MACE-MPA-0 (machine-learned potential) gives KRbSeBr6 (space group P4/nmm) a volume of 35.2 Å3/atom.
r2SCAN meta-GGA gives RuCo2PdSi8 (space group Pmmm) (4 GPa) a volume of 13.5 Å3/atom.